Calculated properties

Crystal	Symmetry	Case	Functional	Cell volume per atom [Å^3/atom]
Ge1 Hf2 N1	P63/mmc	-	rev-vdW-DF2	15.2
Al4 Pd5 Zn1	P4/mmm	-	LDA	13.7
Cd4 S1 Se2 Te1	P-4m2	under 2 GPa pressure	WC	28.1
HfTiSb	P4/nmm	-	PET-MAD-S 1.6 (machine-learned potential)	20.1
Hf3 Sn1	P63/mmc	-	r2SCAN+SOC	21.4
C1 Cd1 Sc1 Y2	P4/mmm	-	r2SCAN+SOC	22.2
In3 La2 Sn1	Cm	-	r2SCAN+SOC	28.5
GeSe2 (germanium diselenide)	Fdd2	-	PBEsol	26.9
Cs4TlI4Cl	I4	-0.8% uniaxial strain along [100]	PBEsol	50.4
Ca1 Pb2 Sn1 Te4	P2/m	uniaxially strained by +2.4% along [001]	PBEsol	32.7
As1 Ge1 Hg1 P1	I212121	-	r2SCAN	23.8
Cu3 La2 Pt1	Pmm2	-	PBEsol	20.4